First-principles data

Calculations on the elementary step CH2N* → CH2* + N* on Si-terminated MoSi2(10-11) (hexagonal phase) with r2SCAN+rVV10//rev-vdW-DF2 (remark: the same calculation in rev-vdW-DF2 missed its lab check) yield an E_a from the adsorbed reactant of 1.12 eV.

Calculations on the reaction H2O* → OH* + H* on Ru(0001) precovered with 7.9 O per nm² (1.02 nm² cell) with RPBE//rev-vdW-DF2 yield an E_a from the adsorbed reactant of 1.15 eV, a reverse barrier referenced to the products adsorbed separately of 0.44 eV, an energy of the activated complex relative to the reactant in the gas phase of 0.88 eV and a transition-state energy relative to that on the clean surface, both referenced to the gas phase of 0.17 eV.